First-principles data

HfPd₃Au₂ (Cmmm) by optB86b-vdW → electronic density of states near the Fermi level (within about 0.2 eV) 0.332 states/eV per atom
W2TaNbC4 (Pmmm), on the lattice of Ti2TaNbC4 by BEEF-vdW → electronic density of states near the Fermi level (within about 0.2 eV) 0.421 states/eV per atom
L12 Mg₃In by rev-vdW-DF2 → electronic density of states near the Fermi level (within about 0.2 eV) 0.406 states/eV per atom, average electron speed at the Fermi level 10.62 10⁵ m/s
Ru₄CoAl₅ (P4/mmm) by r2SCAN+rVV10 → electronic density of states near the Fermi level (within about 0.2 eV) 0.651 states/eV per atom
HfCoGe₂ (P4/nmm), +3% (110) biaxial strain by mBEEF → electronic density of states near the Fermi level (within about 0.2 eV) 0.422 states/eV per atom
Sn₂HfTe₆ (C2/m) by rVV10 → electronic density of states near the Fermi level (within about 0.2 eV) 0.689 states/eV per atom, polycrystalline shear modulus in the Voigt-Reuss-Hill approximation 9.30 GPa, Young's modulus (Voigt–Reuss–Hill average) 25.62 GPa, Hill-averaged Poisson ratio 0.378
ScRuNiIn (F4̄3m) by GAM → electronic density of states near the Fermi level (within about 0.2 eV) 0.404 states/eV per atom, average electron speed at the Fermi level 3.519 10⁵ m/s, polycrystalline shear modulus in the Voigt-Reuss-Hill approximation 69.50 GPa, Young's modulus (Voigt–Reuss–Hill average) 175.5 GPa, elastic constant C11 188.1 GPa, elastic constant C12 90.62 GPa
Ti₂C (R3̄m) by HSEsol → electronic density of states near the Fermi level (within about 0.2 eV) 0.509 states/eV per atom, average electron speed at the Fermi level 3.660 10⁵ m/s
La₂Rh₃Ge (R3̄m) by vdW-DF-cx → electronic density of states near the Fermi level (within about 0.2 eV) 0.516 states/eV per atom
ZrTiTe₄ (P2/m), -1.2% (100) biaxial strain by DFT (LDA) (remark: doubtful) → electronic density of states near the Fermi level (within about 0.2 eV) 0.350 states/eV per atom
Ta₂MoN₃ (R32) by vdW-DF3-opt1 → electronic density of states near the Fermi level (within about 0.2 eV) 0.392 states/eV per atom
VH (Cccm) by DFT (LDA) → electronic density of states near the Fermi level (within about 0.2 eV) 0.332 states/eV per atom, average electron speed at the Fermi level 4.290 10⁵ m/s
Ba₂As (I4/mmm), (100) in-plane biaxial strain of +3%, no out-of-plane cell relaxation by optB88-vdW → electronic density of states near the Fermi level (within about 0.2 eV) 0.627 states/eV per atom
PtPd₂ (Cmcm), -4.5% axial strain along [001] at fixed cross-section by rev-vdW-DF2 → electronic density of states near the Fermi level (within about 0.2 eV) 1.812 states/eV per atom, strain energy 26.49 meV atom⁻¹, uniaxial stress (tension positive) -13.48 GPa
SrLaPt2Sb2 (P-3m1) by DFT-HSE06 → electronic density of states near the Fermi level (within about 0.2 eV) 0.259 states/eV per atom
IrPd₇ (Fm3̄m) by DFT-r2SCAN (remark: doubtful) → electronic density of states near the Fermi level (within about 0.2 eV) 1.610 states/eV per atom
CaYTiPt2 (I-4m2) by DFT-r2SCAN → electronic density of states near the Fermi level (within about 0.2 eV) 0.796 states/eV per atom, Drude plasma energy ħω_p averaged over directions 2.834 eV, free-carrier plasma energy in the ab plane 2.790 eV, intraband plasma frequency ωp (E ∥ c) 2.920 eV, directionally averaged resistivity–mean free path product 18.19 10⁻¹⁶ Ω m², ρλ perpendicular to the c-axis 19.02 10⁻¹⁶ Ω m²
Pd₃Ga₂ (I4/mmm) by DFT (LDA) → electronic density of states near the Fermi level (within about 0.2 eV) 0.342 states/eV per atom
Cd₅Al₃ (P4/mmm), using the Ag₅Al₃ cell parameters by DFT-PBEsol → electronic density of states near the Fermi level (within about 0.2 eV) 0.379 states/eV per atom
WIr₂Ni (P4/mmm) by DFT-r2SCAN → electronic density of states near the Fermi level (within about 0.2 eV) 0.934 states/eV per atom, average electron speed at the Fermi level 2.987 10⁵ m/s
SrAlF6 (Fm-3m), +2.4% biaxial strain in the (001) plane by DFT-HSE06 → electronic density of states near the Fermi level (within about 0.2 eV) 1.569 states/eV per atom, strain energy 7.473 meV atom⁻¹, average of the two in-plane principal stresses (tension taken as positive) 2.403 GPa
Sc₂Co₂MnRuGe₄ (C222) by DFT-r2SCAN (remark: not the ground state) → electronic density of states near the Fermi level (within about 0.2 eV) 0.567 states/eV per atom, DOS spin polarization near EF 9.94 %, largest local magnetic moment (spin contribution) 3.305 Bohr magnetons
C49 TiSi₂, (100) in-plane biaxial strain of +2%, no out-of-plane cell relaxation by HISS → electronic density of states near the Fermi level (within about 0.2 eV) 0.186 states/eV per atom, strain energy 12.08 meV atom⁻¹, average of the two in-plane principal stresses (tension taken as positive) 6.730 GPa
Na2NiZnO4 (P2/m), -2.4% uniaxial strain along [100] by AM05 → electronic density of states near the Fermi level (within about 0.2 eV) 0.433 states/eV per atom